We ran mBEEF on Au2Pb3 (space group P6_3/mmc, hexagonal) and found that its density of states within about 0.2 eV of the Fermi level is 0.474 states/eV per atom.

When La4SiGe3 (space group Cm, monoclinic) is calculated with BEEF-vdW, the density of states within about 0.2 eV of the Fermi level is 0.922 states/eV per atom.

We ran r2SCAN meta-GGA on V2B (space group I4/mcm, tetragonal) (external pressure of 10 GPa) and found that its density of states within about 0.2 eV of the Fermi level is 0.548 states/eV per atom.

We ran MS1 on Ni2CoSn (space group F-43m, cubic) and found that its density of states within about 0.2 eV of the Fermi level is 0.714 states/eV per atom, its mean Fermi velocity is 4.783 10⁵ m/s, its spin polarisation near the Fermi level is -39.95 % and its largest spin moment on one atom is 1.651 μB.

We ran r2SCAN meta-GGA on IrNi2Sn (space group P4/mmm, tetragonal) and found that its density of states within about 0.2 eV of the Fermi level is 0.953 states/eV per atom and its mean Fermi velocity is 2.255 10⁵ m/s.

We ran AM05 on BaNi3 (space group R-3m, rhombohedral) (under biaxial strain of +3% in the (0001) plane, other dimensions fixed) and found that its density of states within about 0.2 eV of the Fermi level is 1.223 states/eV per atom and its mean Fermi velocity is 2.203 10⁵ m/s.

When Ce2GeCl2 (space group P-3m1, trigonal) (external pressure of 6 GPa) is calculated with rev-vdW-DF2, the density of states within about 0.2 eV of the Fermi level is 2.588 states/eV per atom, the spin polarisation near the Fermi level is 86.55 % and the largest spin moment on one atom is 0.788 μB.

When FeZn6 (space group Fm-3m, cubic) (biaxial ε_∥ = +1%, (111) plane) is calculated with GGA-PBEsol, the density of states within about 0.2 eV of the Fermi level is 0.303 states/eV per atom, the spin polarisation near the Fermi level is 28.02 %, the magnetocrystalline anisotropy (positive for an easy axis) is 0.001 meV/atom, the magnetocrystalline anisotropy per volume (positive for an easy axis) is 0.012 MJ/m³, the orbital moment of the most magnetic element is 0.033 μB and the energy relative to the unstrained cell is 1.674 meV/atom.